According to r2SCAN+rVV10, monoclinic Ca2Mn3ReO16 in No. 8 has a ΔH_f of -1.8 eV/atom. According to HSE06, a neutral vacant gold site (Va_Au) (site 4 of 4) in monoclinic Au8Cu3 in No. 12 (periodic cell with 33 atoms) has a density of states N(E) averaged over approximately E_F ± 0.4 eV of 0.242 states/eV per atom. According to r2SCAN, Co substituting for Ti (12-fold site) in Ti5Te4 in I4/m (20% Co) has a density of states N(E) averaged over approximately E_F ± 0.4 eV of 0.601 states/eV per atom, a degree of spin polarisation around E_F of -6.83 %, a total magnetization of the cell of 1.739 μ_B and a maximum site-projected spin moment of 1.744 μ_B. At the HSE06 level, a (100)-oriented tetragonal CaRhSi surface in No. 129 (d_slab = 14.3 Å) shows a workfunction of 3.5 eV. According to PBEsol, a (010)-oriented orthorhombic Sc6PtCu5 surface in No. 65 (d_slab = 20.5 Å) has a density of states N(E) averaged over approximately E_F ± 0.2 eV of 0.769 states/eV per atom. At the OFR2 level, triclinic Pt4SSe5Te2 in No. 1 shows a density of states N(E) averaged over approximately E_F ± 0.4 eV of 0.292 states/eV per atom. At the BEEF-vdW level, monoclinic Ir2In5 in No. 15 shows a calculated E_gap of 0.0 eV. According to PBEsol, a substitutional arsenic impurity at the tin site (As_Sn) in rhombohedral SnSb2Te4 in No. 166 (1 out of 4) (remark: doubtful: it includes the strain energy of another functional's geometry) has a substitutional energy of 1.2 eV.